First-principles data

HSE06 run on Cd2Hg4S3Se3 in Cm finished: reflectance at 589 nm = 23.77 %, refractive index at 589 nm = 2.824, extinction coefficient at 589 nm = 0.444, refractive index at 193 nm = 2.429, extinction coefficient at 193 nm = 1.753
PBEsol run on Sn6GaBi in P4/mmm finished: reflectance at 589 nm = 84.53 %, refractive index at 589 nm = 1.958, extinction coefficient at 589 nm = 6.471, refractive index at 193 nm = 0.183, extinction coefficient at 193 nm = 2.053
r2SCAN run on AuB (gold boride) in Fmmm finished: reflectance at 589 nm = 38.20 %, refractive index at 589 nm = 1.291, extinction coefficient at 589 nm = 1.763, refractive index at 193 nm = 1.713, extinction coefficient at 193 nm = 1.754
r2SCAN run on HfPtAl intermetallic in P6̄2m (remark: doubtful: the cells may differ in a second way, such as a distortion that only some of them made, so their differences needn't come from the stated change) finished: reflectance at 589 nm = 55.15 %, refractive index at 589 nm = 4.333, extinction coefficient at 589 nm = 3.194, refractive index at 193 nm = 1.781, extinction coefficient at 193 nm = 2.112
r²SCAN+D3(BJ) run on ordered NbVS₂.₅Te₁.₅ in Pm finished: reflectance at 589 nm = 38.20 %, refractive index at 589 nm = 3.485, extinction coefficient at 589 nm = 1.562, refractive index at 193 nm = 1.465, extinction coefficient at 193 nm = 1.695
PBEsol run on Ag2 Co1 O6 Te1 Zn1 in C2 finished: reflectance at 589 nm = 15.56 %, refractive index at 589 nm = 2.257, extinction coefficient at 589 nm = 0.290, refractive index at 193 nm = 1.707, extinction coefficient at 193 nm = 1.092
PBEsol run on CoAg3Ti2Al2 in C222 finished: reflectance at 589 nm = 52.23 %, refractive index at 589 nm = 3.136, extinction coefficient at 589 nm = 3.025, refractive index at 193 nm = 1.332, extinction coefficient at 193 nm = 2.198
PBEsol run on WPdAu3 in Cm finished: reflectance at 589 nm = 55.31 %, refractive index at 589 nm = 4.330, extinction coefficient at 589 nm = 3.216, refractive index at 193 nm = 1.463, extinction coefficient at 193 nm = 2.002
r2SCAN run on Mn₂Ir₂Ni₅ intermetallic in C2/m finished: reflectance at 589 nm = 65.51 %, refractive index at 589 nm = 3.285, extinction coefficient at 589 nm = 4.443, refractive index at 193 nm = 1.189, extinction coefficient at 193 nm = 2.059
r2SCAN run on cubic BN, Cl_N, 1 out of 16 finished: reflectance at 589 nm = 22.46 %, refractive index at 589 nm = 1.752, extinction coefficient at 589 nm = 1.210, refractive index at 193 nm = 2.293, extinction coefficient at 193 nm = 0.117
PBEsol run on Na2 O6 Te1 Zr1 in R3̄, In_Zr, 1 out of 4 (remark: doubtful: the moment doesn't fit the electron count, so bands are partly filled on this k-mesh) finished: reflectance at 589 nm = 11.47 %, refractive index at 589 nm = 2.024, extinction coefficient at 589 nm = 0.017, refractive index at 193 nm = 1.638, extinction coefficient at 193 nm = 0.856
LAK run on HfAl₂Ga intermetallic in F222 finished: reflectance at 589 nm = 46.40 %, refractive index at 589 nm = 4.330, refractive index at 193 nm = 1.101, extinction coefficient at 193 nm = 2.764
r2SCAN run on In2 Ir2 Pd1 Ti3 Zn1 in Amm2 finished: reflectance at 589 nm = 55.87 %, refractive index at 589 nm = 3.608, extinction coefficient at 589 nm = 3.387, refractive index at 193 nm = 1.294, extinction coefficient at 193 nm = 2.083
r2SCAN run on Fe₂AlCd₁₁ intermetallic in Cm finished: reflectance at 589 nm = 69.10 %, refractive index at 589 nm = 2.793, extinction coefficient at 589 nm = 4.666, refractive index at 193 nm = 0.356, extinction coefficient at 193 nm = 1.691
PBEsol run on Ge2 Ni2 Rh1 Sc3 Si1 in Amm2 finished: reflectance at 589 nm = 46.27 %, refractive index at 589 nm = 3.345, extinction coefficient at 589 nm = 2.454, refractive index at 193 nm = 1.629, extinction coefficient at 193 nm = 2.042
r2SCAN run on Sc₄C₃ (scandium carbide) in I4̄3d, Mo_Sc, 1 out of 16 finished: reflectance at 589 nm = 43.43 %, refractive index at 589 nm = 4.056, extinction coefficient at 589 nm = 1.765, refractive index at 193 nm = 2.090, extinction coefficient at 193 nm = 1.891
PBEsol run on Ba₄IrS₆ (barium iridium sulfide) in R3̄c finished: reflectance at 589 nm = 26.36 %, refractive index at 589 nm = 3.059, extinction coefficient at 589 nm = 0.375, refractive index at 193 nm = 1.914, extinction coefficient at 193 nm = 1.609
PBEsol run on WO3 in P4/nmm (remark: doubtful: two programs disagree under PBEsol) finished: reflectance at 589 nm = 28.66 %, refractive index at 589 nm = 3.067, extinction coefficient at 589 nm = 0.809, extinction coefficient at 193 nm = 0.440 [measured: WO3 (P21/c): refractive index = 2.5 (single crystal, 298 K, mean of principal indices, modified Chaulnes method)]
PBEsol run on Au1 Co1 In6 Ni1 Pd1 in Pm finished: reflectance at 589 nm = 58.65 %, refractive index at 589 nm = 3.549, extinction coefficient at 589 nm = 3.693, refractive index at 193 nm = 0.936, extinction coefficient at 193 nm = 2.025
r2SCAN run on Ge1 O4 V1 in I4₁md (remark: doubtful: two programs disagree under PBEsol) finished: reflectance at 589 nm = 24.49 %, refractive index at 589 nm = 2.951, extinction coefficient at 193 nm = 1.223
r2SCAN run on Hf2 In2 Ir2 Pd1 Ti1 Zn1 in Amm2 finished: reflectance at 589 nm = 55.19 %, refractive index at 589 nm = 3.558, extinction coefficient at 589 nm = 3.315, refractive index at 193 nm = 1.544, extinction coefficient at 193 nm = 2.209
OFR2 run on spinel FeRh₂S₄ finished: reflectance at 589 nm = 52.59 %, refractive index at 589 nm = 3.080, extinction coefficient at 589 nm = 3.056, refractive index at 193 nm = 1.640, extinction coefficient at 193 nm = 1.752
r2SCAN run on Ag1 As1 Se1 in Pnma finished: reflectance at 589 nm = 33.21 %, extinction coefficient at 589 nm = 0.986, refractive index at 193 nm = 1.963, extinction coefficient at 193 nm = 1.482
r2SCAN run on ZnCdSe2 in Pmn21 (remark: doubtful: the k-mesh, or the interpolation on it, may be too coarse) finished: reflectance at 589 nm = 21.04 %, refractive index at 589 nm = 2.671, extinction coefficient at 589 nm = 0.233